| crystal | case | method | remark | transition-state Bader charge of the reacting Hf atom [e] | transition-state Bader charge of the reacting Cl atom [e] |
|---|---|---|---|---|---|
| amorphous HfO2 with 6.7 OH per 100 Å² of surface | reaction O-H* + HfCl4 → O-HfCl3* + HCl at a full inhibitor layer of butyltrihydroxysilane (bound by Si(nBu)(OH)3 + OH* → SiC4H11O3* + H2O; 4.2 per nm²), cell footprint 1.19 nm² | r2SCAN+rVV10 | an unconfirmed saddle; one patch of a glass that a learned potential made; other bonds change too; the reference layer relaxed to a lower form | 2.60 | -0.41 |